Computed values

r²SCAN run on Mn2FeCoC4 [I-4], -2.4% uniaxial strain along [001] finished: electronic DOS in a window of about ±0.2 eV centered on the Fermi energy = 0.609 states/eV per atom, spin polarisation in the vicinity of the Fermi level = 3.31 %, largest atomic spin magnetic moment = 1.458 μB
PBEsol run on Ni8AgAu [P2/m] finished: electronic DOS in a window of about ±0.2 eV centered on the Fermi energy = 1.515 states/eV per atom, spin polarisation in the vicinity of the Fermi level = -75.51 %, largest atomic spin magnetic moment = 0.693 μB
WC run on V2CoMg [F-43m] finished: electronic DOS in a window of about ±0.2 eV centered on the Fermi energy = 0.527 states/eV per atom, average band velocity magnitude at EF = 1.707 10⁵ m/s, spin polarisation in the vicinity of the Fermi level = -47.08 %, largest atomic spin magnetic moment = 1.827 μB
r²SCAN+rVV10 run on TiTaFeCo [F-43m] finished: electronic DOS in a window of about ±0.2 eV centered on the Fermi energy = 0.601 states/eV per atom, average band velocity magnitude at EF = 3.399 10⁵ m/s, spin polarisation in the vicinity of the Fermi level = 61.53 %, largest atomic spin magnetic moment = 1.404 μB